Calculated properties

crystal	space group	system	method	input longitudinal modulus for the AMSET calculation [GPa]
CuGaGeTe4	I-4	temperature: 600, bands: hse06, carriers: electrons, doping: 19	strained cells' stresses (r2SCAN)	63
AgAuSiTe4Zn	I-4	temperature: 300, bands: hse06, carriers: electrons, doping: 19	strained cells' stresses (r2SCAN+rVV10)	80
dicalcium plumbide (Ca2Pb)	Pnma	temperature: 600, bands: hse06, carriers: electrons, doping: 19	strained cells' stresses (r2SCAN)	55
Ce2N2Pb2Se3	R-3m	temperature: 600, bands: hse06, carriers: electrons, doping: 19	strained cells' stresses (r2SCAN)	129
HgMg2Te3	P3_1	temperature: 900, bands: hse06, carriers: holes, doping: 19	strained cells' stresses (r2SCAN)	56
ordered SrHf0.5Zr0.5N2	R-3m	temperature: 300, bands: hse06, carriers: electrons, doping: 19	strained cells' stresses (r2SCAN)	325
CdTe2	Pa-3	temperature: 600, bands: hse06, carriers: electrons, doping: 19	strained cells' stresses (r2SCAN+rVV10)	70
wulfenite (PbMoO4)	I41/a	temperature: 900, bands: hse06, carriers: electrons, doping: 19	strained cells' stresses (r2SCAN)	110
GePbSn2Te4	Cm	temperature: 600, bands: hse06, carriers: electrons, doping: 19	strained cells' stresses (r2SCAN+rVV10)	64
calcium polonide (CaPo)	P6_3/mmc	temperature: 900, bands: hse06, carriers: electrons, doping: 19	strained cells' stresses (r2SCAN)	65
HgMg2S3	Fdd2	-	strained cells' stresses (r2SCAN)	84
Ba2GeP4	I-42d	temperature: 600, bands: hse06, carriers: electrons, doping: 19	strained cells' stresses (r2SCAN)	86